Computed values

r²SCAN gives the Ga2O6Sr3 (1 0 1) surface in I4/mmm, No. 139 (GaO-terminated, with O beneath, from the bulk band edges) an electron affinity of 2.97 eV. r2SCAN+U predicts that the CrCsO7P2 (1 0 0) surface in P21/c, No. 14 (O-terminated, with O beneath) has a moment within spheres of topmost atoms (Cr) of 2.36 μB. r2SCAN+U+rVV10 gives Br8Ca3Mn in R-3m, No. 166 a computed layer band gap of 4.30 eV and a computed layer least direct gap of 4.30 eV. r2SCAN+rVV10 with HSE06 band edges predicts that Fe on Sr's site in Sr6SeS5 in C2/m (site 8j at 0.25 0.33 0.75) has an emission width at 300 K (electron capture at charge +1) of 0.44 eV. HSE predicts that the AsBeGeP (0 1 0) surface in Cc, No. 9 (BeP-terminated, with GeAs beneath, from the bulk band edges) has an ionization potential of 5.55 eV. r2SCAN+rVV10 predicts that C9H6N3O7Tb in P-1, No. 2 (remark: 4f levels left out) has an energy above hull of 175 meV/atom and a density of 2.70 g/cm³. r²SCAN gives the (103) surface of CuBS2 in I-42d (ending in Cu over S, from the bulk band edges) an ionization potential of 5.34 eV. r2SCAN+rVV10 with HSE06 band edges predicts that an Ag vacancy defect (Vac_{Ag}) in AgCdCuSe4Sn in I-4, No. 82 has a transition level above valence band (0/-1) of 0.03 eV and a transition level below conduction band (0/-1) of 0.58 eV. r2SCAN with HSE06 band edges predicts that a Mo vacancy defect (Vac_{Mo}) in MoO6Te in R-3, No. 148 (reservoirs: phases into which the host would decompose) has a formation energy with Fermi level at valence band top (charge +4) of -0.40 eV, a formation energy with Fermi level at valence band top (charge +3) of 1.58 eV, a formation energy with Fermi level at valence band top (charge +1) of 5.15 eV and a formation energy with Fermi level at valence band top (charge -4) of 16.74 eV. r2SCAN+rVV10 gives GaSe3Si in P-31m, No. 162 an energy above hull of 58 meV/atom, a cohesive energy of 3.71 eV/atom and a density of 4.82 g/cm³. r²SCAN predicts that the Ga3Ni2 (10-10) surface in P-3m1, No. 164 (terminated by half a layer of Ga, with NiGa beneath) has a surface energy of 1.55 J/m². r2SCAN+rVV10 predicts that the anti-Ruddlesden-Popper Ca4OSb2 (0 0 1) surface in I4/mmm, No. 139 (Ca-terminated, with Sb beneath) has an outer atoms move out from slab middle (Ca) of -0.10 Å.